* MnNaCsTe2 [I-4m2, no. 119]: PET-OMat-S (machine-learned potential) atomic volume 36.5 Å3/atom
* MgCdO2 [R-3m]: DFT-PBEsol atomic volume 11.1 Å3/atom
* Ti2Pt2GeSi [R3m], -2.25% uniaxial strain along [0001]: DFT-r2SCAN energy relative to the unstrained structure 6.788 meV atom⁻¹, σ_uniaxial (tensile > 0) -5.584 GPa
* AlSrF6 [Fm-3m, no. 225], (001) biaxial strain, ε∥ = +3.6%, ε⊥ = 0: DFT-PBEsol lowest Γ-point phonon frequency excluding acoustic modes (imaginary reported as negative) 65.43 cm⁻¹
* AuMgCsSe2 [Cmme, no. 67]: r2SCAN+SOC me* 0.41 mₑ
* Rb2LiZrOF5 [I4mm]: DFT-PBEsol calculated band gap 5.09 eV
* AlInP2 [P3m1, no. 156]: PET-MAD-S 1.6+D3(BJ) (machine-learned potential) atomic volume 22.7 Å3/atom
* Zn2Li2Ca3P4 [P-3m1, no. 164]: DFT-r2SCAN me* 0.20 mₑ
* ZnMgTe2 [P-4m2, no. 115]: AM05 atomic volume 31.6 Å3/atom
* NiSrTeO6 [P312, no. 149]: DD-RSH-CAM+SOC calculated band gap 4.83 eV
* Sr2Zn2BiSbF2 [P4mm]: DFT-r2SCAN (remark: without LO-TO splitting) highest-frequency Γ mode without LO–TO splitting 257 cm⁻¹
* Sn2ZrO6 [P-31m, no. 162]: evGW0@PBEsol calculated minimum vertical band gap 5.046 eV